[HSE06 hybrid DFT] diamond cubic elemental silicon (Fd-3m, #227), cobalt at a substitutional site, charge -2, spin 3/2, about Td symmetry, nucleus: Si with 4 Si at 2.35 to 2.36 Å, 5.94 Å from the atom with the most spin, mean of 12 alike (remark: sensitive to the k-mesh; the isotropic part lacks core polarization): ²⁹Si principal hyperfine coupling constant (smallest in magnitude) = -4.53 MHz, intermediate-magnitude principal value of the ²⁹Si hyperfine tensor = -4.63 MHz, largest-magnitude principal component of A(²⁹Si) = -6.11 MHz
[PBE0-D3(BJ) on r2SCAN+rVV10 geometries] Si40O40N18C10H14 model of amorphous SiOCN with 11 at.% hydrogen, reaction Si-C + NH3 → Si-NH2 + H-C of one molecule with one Si-C bond, at one 1.89 Å bond picked for a low transition state, with the attacked Si bonded to 2 O, 1 N and 1 C, and the leaving C to 2 H and 2 Si at angles of 101°, 111° and 118° to the bond (remark: the same calculation in r2SCAN+rVV10 missed its lab check on reaction energies; the glass is a bond-switching model): energy change on reaction, starting from the free gas and the gas-free glass (negative when favoured) = -1.02 eV
[harmonic transition-state theory on optB88-vdW//rev-vdW-DF2] reaction Al(CH3CH(CH2)CH3)(CH3CH(CH3)O)* → Al(CH3CH(CH3)O)* + CH3CH(CH2)CH3* on Al-terminated Al3Ti(110) (remark: the same calculation in rev-vdW-DF2 missed its lab check on barriers): log10 k_f(200 °C) in s⁻¹ = 2.3, log10 k_f(300 °C) in s⁻¹ = 4.2, log10 k_f(400 °C) in s⁻¹ = 5.5, log10 of the site-normalized backward rate constant in s⁻¹ at unit coverages, 300 °C = 11.8
[optB88-vdW//r2SCAN+rVV10] a-Al2O3 slab with 7.2 surface OH per nm², isopropoxodimethylaluminium adsorbed on a full inhibitor layer of acetylacetone (enol) (bound by Hacac + OH* → C5H7O2* + H2O; 3.6 per nm²), less one molecule per cell,, lateral cell area: 1.11 nm² (remark: not checked against measurements; a better pose may have been missed; one patch of a glass that a learned potential made; the slab has a lower form): molecular ΔE_ads (negative for binding) = -1.44 eV
[HSE06-D3(BJ)//r2SCAN+rVV10] Si(001)-(2×1):H with one Sb atom immediately below the reaction site, which is itself not part of the H coverage, reaction B2H6(g) → BH3* + BH3(g) (dissociative adsorption) at the two atoms of one dimer (bare Si and bare Si), 2.36 nm² slab cell (remark: not checked against measurements): ΔE_ads before reaction (negative if bound) = -0.31 eV, ΔE_rxn from the separated reactants to the separated products = 1.05 eV
[HSE06 ΔSCF] SiO2-covered Si(001), O atom (bonded to 2 Si at 1.60 to 1.62 Å with an angle of 143°; 3.8 Å from the defect's centre; 0.1 Å into the Si from the interface) at N on Si's site with added H (charge 0; 3.5 Å into the Si from the interface) in a stack (remark: atoms' shifts narrowly missed their lab check; one small model of the interface): O 1s core-level shift (CLS) referenced to the same atom in the defect-free cell = -0.04 eV
[DFT (PBEsol)] scandium trialuminide, [11-2]-oriented open step edge on the (111) face, L12 structure, unreconstructed, one layer high, from the vicinal (243) surface with terraces 8.6 Å wide, second lowest-energy edge termination in PBEsol at midway chemical potentials, whose least coordinated atom is Al with 6 neighbours, with 0.33 fewer Sc atoms per period than the crystal and its terraces would have, for the Sc atom with 10 neighbours within 3.46 Å: outward relaxation perpendicular to the vicinal surface relative to the bulk-terminated position = 0.06 angstrom, mean bond-length relaxation (d − d_bulk)/d_bulk = 0.3 %, centroid of the occupied d-projected DOS with respect to E_F = -1.43 eV
[LAK on r2SCAN geometries] amorphous In-Ga oxide (In:Ga = 3:1), O atom (bonded to 3 In and 1 Ga at 1.91 to 2.36 Å), defect-free, quenched sample 1 (remark: such values missed their lab check; a learned potential made the glass): nuclear quadrupole coupling constant C_Q of ¹⁷O = 3.36 MHz
[r2SCAN on r2SCAN+rVV10 geometries] amorphous phase of Si4O5N2, one CH4 molecule (remark: not checked against measurements; a learned potential made the glass): median permeation barrier over 5 cells (highest point on the lowest-barrier path through the glass, relative to the free gas) = 3.13 eV, median E_a for diffusion (highest transition state on the easiest route through the glass vs. the most stable site, n = 5 cells) = 2.79 eV
[LAK on r2SCAN geometries] melt-quenched amorphous InGaZnO4 (quench rate 3 K/ps), Ga atom (bonded to 4 O; 3.61 Å from the defect) at an O vacancy (charge 0; the missing O was bonded to 3 In; nearest metals In at 1.9 Å, In at 2.0 Å, In at 2.1 Å, Zn at 2.9 Å and Ga at 3.4 Å) (remark: such values missed their lab check; a learned potential made the glass): ⁷¹Ga quadrupole coupling constant (C_Q) = 12.3 MHz
[r2SCAN meta-GGA] orthorhombic Nb5B6 (Cmmm, #65), geometry optimized at the r²SCAN level, axis convention a < c < b: (ρ₀λ)_a, constant mean free path = 11.6 ×10⁻¹⁶ Ω m², ρλ along the b axis at constant λ = 12.5 ×10⁻¹⁶ Ω m², ρ₀λ product along c (constant mean free path approximation) = 13.9 ×10⁻¹⁶ Ω m², ρλ product (constant mean free path, from the direction-averaged conductivity) = 12.6 ×10⁻¹⁶ Ω m²
[r2SCAN+rVV10] free-standing (011) slab of polar orthorhombic (Pca21) HfO2 with 8 cation layers, polar c axis, 1 × (3 O → 2 N) per 37 Å² cell on each surface (remark: not checked against measurements; includes the effect of the field from its faces' net charge): excess stress per surface in the direction of the 5.22 Å cell edge (positive values tensile) = -1.49 N/m, half the slab's total excess 2D stress perpendicular to the 5.22 Å lattice vector (tensile positive) = 4.19 N/m, absolute excess shear stress per surface along the 5.22 Å lattice vector = 1.15 N/m
[ωB97M-V/SMD//B3LYP-D4 with no outer waters] [WO2(H2PO4)(OH)(H2O)2] species in an aqueous medium, distorted octahedral, singlet, ligand bound by 1 phosphoryl O, protonated at phosphoryl O ×2; ligand, in any protonation state: phosphate: Wiberg bond order from W to the ligand's phosphoryl O = 0.53, smallest Wiberg bond order between W and an oxo ligand = 1.69, highest Wiberg bond index between tungsten and an oxo oxygen = 1.71, Wiberg index for the tungsten–hydroxide bond = 0.82, W–O(H2O) WBI = 0.22
[r2SCAN+rVV10] bare TiN(100) surface, reaction [C2H3O2]* + HfCl4 → Cl* + [C2H3O2]HfCl3* at a full inhibitor layer of acetic acid (bound by AcOH → C2H3O2* + ½ H2; 5.6 per nm²), lateral cell area: 1.78 nm² (remark: not checked against measurements; from a constrained structure, not a true saddle): TS energy relative to separated reactants = 0.80 eV, activation barrier from the adsorbed state = 1.19 eV
[HSE06 on r2SCAN geometries] a-InGaZnO (In:Ga:Zn = 5:1:6), O atom (bonded to 1 In, 1 Ga and 1 Zn; 2.86 Å from the defect) at an O vacancy holding one H (charge +1; as H on metal; the missing O was bonded to 1 In, 1 Ga and 1 Zn; nearest metals Ga at 1.8 Å, Zn at 2.0 Å, In at 2.5 Å, Zn at 3.3 Å and In at 3.8 Å) (remark: such values missed their lab check; a learned potential made the glass): nuclear quadrupole coupling constant C_Q of ¹⁷O = -4.38 MHz
[r2SCAN+rVV10] an antiparallel bilayer of SnSe2 sliding from AbC AcB to AbC BaC stacking, under a vertical pressure of 8 GPa, sites lettered from the bottom, anions in capitals (remark: not checked against measurements): formation energy of a shear domain wall within the FK model = 1.609 eV/nm, tensile DW energy (FK model) = 2.619 eV/nm, tensile DW width (FK model) = 2.63 nm
[HSE06 on r2SCAN+rVV10 geometries] GaN (wurtzite), Y content 16.7% of cation sites, (0001) film biaxially strained by +2%, one Ga40Y8N48 SQS, P reversal in 48 f.u., lowest path found, path unconstrained (remark: not checked against measurements): barrier height for polarization switching = 76.3 meV per formula unit
[r2SCAN meta-GGA] Al0.67Sc0.33N (wurtzite), Y content 8.33% of cation sites, biaxially strained (0%) (0001) film, single Al28Sc16Y4N48 SQS, coherent polarization reversal through the layered hexagonal phase (remark: not checked against measurements): barrier height for polarization switching = 234.4 meV per formula unit, energy of the switched state relative to the initial state, with the dopant sites unchanged = 4.2 meV per formula unit
[r2SCAN+rVV10] borophosphosilicate glass with three B and two P to 14 Si (modelled as Si28B6P4O75), one Ar atom, at one cell's bottleneck, in a ring of 7 Si, 1 B, 3 P and 11 O atoms, centred 2.36 Å from the nearest atom of the undisturbed glass, closest contact Ar to O 2.69 Å (remark: the glass is a bond-switching model): jump length across the barrier = 4.0 angstrom, greatest start-to-end displacement of an atom of the glass matrix in the activated hop = 0.6 angstrom, ΔE‡ for that one hop from the shallower to the deeper site (coarser settings) = 0.44 eV, energy barrier for that single jump from its lower-energy side at coarser settings = 0.79 eV
[RPBE//r2SCAN+rVV10] initially bare CoSi2(111), ending in a Si-Co-Si trilayer, after adsorbing 3.6 H per nm², reaction H(g) → H(surface), 1.10 nm² cell (remark: not checked against measurements): mean energy change of the reaction on going from zero to this coverage = -2.69 eV
[rev-vdW-DF2//r2SCAN+rVV10] Ru(0001) surface covered by a quarter monolayer of oxygen on hcp sites in a (2×2) pattern, reaction Ru(EtCp)2 → C14H17Ru* + H* (by C-H scission, on the surface's metal atoms; Ru(EtCp)2 = bis(ethylcyclopentadienyl)ruthenium), lateral cell area: 1.01 nm² (remark: not checked against measurements): annealed-surface reaction energy, separated reactants to adsorbed products = -1.12 eV
[LAK on r2SCAN geometries] amorphous In2O3, H atom (neighbours In at 1.83 Å (which has 4 O), In at 2.23 Å (5 O); nearest O at 2.67 and 2.70 Å) at interstitial H (charge -1; as H on metal; nearest metals In at 1.8 Å, In at 2.2 Å, In at 2.8 Å, In at 3.4 Å and In at 3.5 Å) (remark: such values missed their lab check, which had only other elements; a learned potential made the glass; usually not the lowest form at this charge): C_Q(²H) = 0.038 MHz, asymmetry η_Q of the quadrupole coupling tensor = 0.41
[r2SCAN + SOC + Boltzmann transport with a constant relaxation time] cubic Mg3Ru2 (P4_132, #213), DFT-r2SCAN optimised crystal structure (remark: the same calculation in r2SCAN missed its lab check on Hall coefficients for a constant mean free path; the mean Hall coefficient's sign depends on the scattering that is assumed): ordinary R_H at 295 K (low-field limit, negative if electron-like) = -0.773 ×10⁻¹⁰ m³/C
[r2SCAN+rVV10 on rescaled rev-vdW-DF2 geometries] subsurface interstitial C under the Pd(111) surface, 1.7 C atoms/nm², most stable site up to 2.15 Å deep (remark: the same calculation in rev-vdW-DF2 missed its lab check on pure metals): absorption energy (C referenced to gas-phase CH4 − 2 H2, negative = exothermic) = 1.26 eV, relative energy (on-surface carbon taken as zero) = -0.68 eV
[transition-state theory on HSE06-D3(BJ)//r2SCAN+rVV10] otherwise bare GaP(001)-(2×4) with surface heterodimers, reaction H2(g) + CH3* → H* + CH4(g) (exchange with a surface group; the molecule's H atom bonds to the surface group's C atom, and the rest of the molecule stays on the surface) at a surface Ga atom, co-adsorbed H on an adjacent P, slab supercell with 2.36 nm² surface area per side (remark: not checked against measurements): decadic logarithm of the rate per available site in 1/s, from the gas phase over the barrier, at 1 Torr and 400 °C = -8.8, decadic logarithm of the rate per available site in 1/s, from the gas phase over the barrier, at 1 Torr and 550 °C = -6.4, decadic logarithm of the rate per available site in 1/s, from the gas phase over the barrier, at 1 Torr and 700 °C = -4.8
[r2SCAN meta-GGA] a-InZnO (In:Zn = 2:1), O atom (bonded to 3 In and 1 Zn at 1.99 to 2.33 Å), pristine structure from quench run 1 (remark: such values missed their lab check; a learned potential made the glass): nuclear quadrupole coupling constant C_Q of ¹⁷O = -3.59 MHz, asymmetry η_Q of the quadrupole coupling tensor = 0.21
[r2SCAN meta-GGA] diamond-cubic Ge (Fd-3m), B on Ge's site next to interstitial H, at the measured lattice, charge 0, C3v symmetry, atom: the defect's B, with 1 H and 3 Ge as neighbours: on-site force constant along the stiffest axis (all other atoms fixed) = 14.1 eV/Å², middle eigenvalue of the on-site force-constant matrix with all other atoms held fixed = 12.3 eV/Å², on-site IFC (softest axis, other atoms fixed) = 12.3 eV/Å²
[ωB97M-V with measured sublimation enthalpies and rev-vdW-DF2's formation energy of the solid] the reaction 3 Cu(P(CH3)3)Cp(g) + 4 Al(C2H5)3(g) → Cu3Al(s) + 3 AlCp(g) + 3 P(CH3)3(g) + 12 C2H4(g) + 6 H2(g) (remark: this method missed its lab check): 298 K reaction enthalpy = 10.35 eV
[B2GP-PLYP-D3(BJ)//ωB97X-D3(BJ)] gas-phase dissociative ionization e⁻ + Zn(CH2tBu)Cl → Zn(CH2tBu) + Cl⁺ + 2 e⁻ (remark: not checked against measurements): minimum energy thermochemically required for the reaction at 0 K = 17.50 eV
[r2SCAN+rVV10] TiCl4(ads) on bare α-phase MoO3(010), associative (non-dissociative) adsorption at 0.77 nm⁻² (remark: not checked against measurements): adsorption energy (negative if bound) = -0.38 eV
[ωB97M-V/C-PCM//B3LYP-D4] Si–N bond-breaking reaction between H2SO4 and Si(OH)3-N(SiH3)2 (silicon nitride in the cluster approximation) under aqueous conditions, explicit solvation by 3 extra waters, 1 molar etchant in preassociated form, associative channel (remark: this method missed its lab check; ωB97M-V's Si-N barriers are far below those from measured etch rates): Gibbs free energy of activation ΔG‡ at 25 °C for the greatest climb from the reactants or any previously reached minimum = 28.4 kJ mol⁻¹, log10 of the pseudo-first-order Eyring rate constant per bond in s⁻¹ at 25 °C and 1 mol/L preassociated etchant = 7.8
[ωB97X-D3(BJ)] gaseous V(SH)4⁺, singlet, cation of: tetrakis(sulfanyl)vanadium: Hirshfeld charge of the vanadium atom = 0.29 e, least positive Hirshfeld charge on one sulfanyl ligand = 0.14 e, most positive Hirshfeld charge on one sulfanyl ligand = 0.21 e